trigonal divanadium nitride (space group No. 162), fluorine interstitial, P_HF = P_H2 = 1 bar, solid solution only, compounds not considered by r2SCAN+rVV10 on rescaled r2SCAN geometries (remark: not checked against measurements) -> log10 of the equilibrium concentration of dissolved F in atoms per host atom at 100 °C -31.8, log10 of the equilibrium concentration of dissolved F in atoms per host atom at 400 °C -20.0, log10 of the equilibrium concentration of dissolved F in atoms per host atom at 800 °C -14.4
Re (space group P63/mmc), interstitial F, under 1 bar of F2, if no compound forms by r2SCAN+rVV10 on rescaled r2SCAN geometries (remark: not checked against measurements) -> log10 of the equilibrium concentration of dissolved F in atoms per host atom at 100 °C -28.6, log10 of the equilibrium concentration of dissolved F in atoms per host atom at 400 °C -17.8, log10 of the equilibrium concentration of dissolved F in atoms per host atom at 800 °C -12.8
cubic RuTi (space group No. 221), fluorine interstitial, P_HF = P_H2 = 1 bar, solid solution only, compounds not considered by r2SCAN+rVV10 on rescaled r2SCAN geometries (remark: not checked against measurements) -> log10 of the equilibrium concentration of dissolved F in atoms per host atom at 100 °C -49.4, log10 of the equilibrium concentration of dissolved F in atoms per host atom at 400 °C -29.1, log10 of the equilibrium concentration of dissolved F in atoms per host atom at 800 °C -19.6
TiB2 (space group P6/mmm), interstitial F, under 1 bar each of HF and H2, if no compound forms by PBEsol on rescaled r2SCAN geometries (remark: not checked against measurements) -> log10 of the equilibrium concentration of dissolved F in atoms per host atom at 100 °C -94.1, log10 of the equilibrium concentration of dissolved F in atoms per host atom at 400 °C -54.4, log10 of the equilibrium concentration of dissolved F in atoms per host atom at 800 °C -35.9
TiC (space group Fm-3m), interstitial F, F takes a site of C and pushes that atom out, under 1 bar of F2, if no compound forms by PBEsol on rescaled r2SCAN geometries (remark: not checked against measurements; beyond the dilute limit, so only a formal value) -> log10 of the equilibrium concentration of dissolved F in atoms per host atom at 100 °C 7.0, log10 of the equilibrium concentration of dissolved F in atoms per host atom at 400 °C 2.3, log10 of the equilibrium concentration of dissolved F in atoms per host atom at 800 °C 0.1
cubic nickel disilicide (space group No. 225), fluorine interstitial, at 1 bar F2, assuming no compound formation by RPBE on rescaled r2SCAN geometries (remark: not checked against measurements) -> log10 of the equilibrium concentration of dissolved F in atoms per host atom at 100 °C -3.9, log10 of the equilibrium concentration of dissolved F in atoms per host atom at 400 °C -4.1, log10 of the equilibrium concentration of dissolved F in atoms per host atom at 800 °C -4.0